Calculated properties

Calculations on CsNaHgF6 (P312) with SevenNet-0 (machine-learned potential) (remark: doubtful: the cell is unstable against strain in DFT) yield an isotropic shear modulus μ (Hill approximation) of 6.12 GPa, a Young's modulus E in the Hill approximation of 16.23 GPa, an elastic stiffness constant C11 of 22.99 GPa, an elastic stiffness constant C12 of 14.62 GPa, an elastic stiffness constant C13 of 10.34 GPa and an elastic stiffness constant C33 of 23.48 GPa.

Calculations on B2 LuZn (Pm-3m) with HSE06 (remark: without LO-TO splitting) yield a top zone-centre optical mode of 141 cm-1.

With PET-MAD-S 1.6 (machine-learned potential), we obtain for HfNbP (P-62m) (remark: without LO-TO splitting) a top zone-centre optical mode of 394 cm-1.

With r2SCAN, we obtain for NbNiGe (P-62m) a ΔHf of -0.5 eV atom⁻¹.

Calculations on ordered ZnS0.8Te0.2 (P3m1) with r2SCAN yield an average volume per atom of 21 Å3/atom.

With PBEsol, we obtain for Cs2BaCd2Se4 (C2/m) ([100] axis strained uniaxially by +2.4%) (remark: without LO-TO splitting) a top zone-centre optical mode of 192 cm-1.

Calculations on ReNiB2 (Amm2) with r2SCAN yield a volumetric mass density of 12.23 g/cm^3, an average nearest-neighbor distance ⟨dNN⟩ of 2.030 Å, a cell length a of 3.085 Å, a cell length b of 3.047 Å, a c lattice constant of 7.696 Å and an average nearest-neighbor distance at the 6-coordinate Ni site of 2.211 Å.

With HSE06, we obtain for HfAl7 (Fm-3m) a ΔHf of -0.1 eV atom⁻¹.

With r2SCAN, we obtain for Nb9Fe2Ru (C2/m) (-1% biaxial strain in the (001) plane) a cell length a of 8.945 Å, a cell length b of 6.310 Å, a c lattice constant of 7.179 Å, a volumetric mass density of 9.040 g/cm^3, an average nearest-neighbor distance ⟨dNN⟩ of 2.727 Å and a d_min(Ru–first shell) of 2.737 Å.

Calculations on Ca3Ta2O8 (R-3m) with r2SCAN yield an electron effective mass m* of 0.46 mₑ.

With r2SCAN, we obtain for Ba2LiAuAs2 (P-6m2) (+2% biaxial strain in (10-10), no Poisson relaxation) a softest optical mode frequency at q = 0 (negative if unstable) of 56.48 cm-1.

With PBEsol, we obtain for SrAgPO4 (I-4) a static dielectric constant ε0 of 9.